Simulation summary

[GGA-PBE] Co5Ag2Cu (P3m1) (remark: doubtful: it includes the strain energy of another functional's geometry): formation energy = 0.3 eV per atom
[PET-OMat-S (machine-learned potential)] LaCu2Si2 (I4/mmm): formation energy = -0.6 eV per atom
[GGA-PBE] TbFe4B4 (P42/n, tetragonal): formation energy = -0.5 eV per atom
[GGA-PBEsol] ordered W0.875Mo0.125 (P-4m2, tetragonal): formation energy = 0.1 eV per atom
[PBE+D3(BJ)] ScNbSb2Cl2 (P-6m2, hexagonal): formation energy = -0.7 eV per atom
[PBEsol+D3] In3P2As (Cm, monoclinic), Cm order with 44% unlike pairs: formation energy = -0.2 eV per atom
[MACE-MPA-0+D3(BJ) (machine-learned potential)] Ti2N2ClBr (Pmm2, orthorhombic): formation energy = -1.6 eV per atom
[PET-OMat-S (machine-learned potential)] Si4GeCSn2 (Pm): formation energy = 0.3 eV per atom
[PBE+D3(BJ)] NaAgCl2 (R-3m, rhombohedral): formation energy = -1.2 eV per atom
[GGA-PBEsol] AuGa3 (Fm-3m, cubic) (remark: doubtful: it includes the strain energy of another functional's geometry): formation energy = 0.0 eV per atom
[GGA-PBE] TeCrO6 (Pm, monoclinic) (remark: doubtful: it includes the strain energy of another functional's geometry): formation energy = -0.8 eV per atom
[PET-OMat-S (machine-learned potential)] TiMo2N3 (P-6m2, hexagonal): formation energy = -0.8 eV per atom
[rev-vdW-DF2] W2Ta2Se3Te5 (P3m1, trigonal): formation energy = -0.3 eV per atom
[PET-OMAD-S (machine-learned potential)] K2LiSb (Cmcm): formation energy = -0.5 eV per atom
[GGA-PBE] BaSrHf2O6 (P4/mmm, tetragonal) (remark: doubtful): formation energy = -3.4 eV per atom
[GGA-PBE] Ga4Sb2AsP (P-42m, tetragonal): formation energy = -0.2 eV per atom
[rSCAN] RuCo2Si6 (P-3m1) (remark: doubtful: it includes the strain energy of another functional's geometry): formation energy = -0.3 eV per atom
[GGA-PBE] CoBN2 (P-6m2) (remark: doubtful: it includes the strain energy of another functional's geometry): formation energy = 0.3 eV per atom
[WC] PbSnTe2 (P4/mmm, tetragonal): formation energy = -0.3 eV per atom
[GGA-PBE] ordered Sc0.75In0.25N (P4/mmm, tetragonal): formation energy = -1.3 eV per atom
[GGA-PBE] ordered Sc0.5In0.5N (R-3m, rhombohedral): formation energy = -0.7 eV per atom
[PBE+U] EuReC2 (Cmcm, orthorhombic): formation energy = 0.1 eV per atom
[DFT-LDA] PdPtAu2 (P-6m2, hexagonal): formation energy = 0.0 eV per atom
[GGA-PBEsol] K2PbClF6 (Fm-3m, cubic): formation energy = -1.9 eV per atom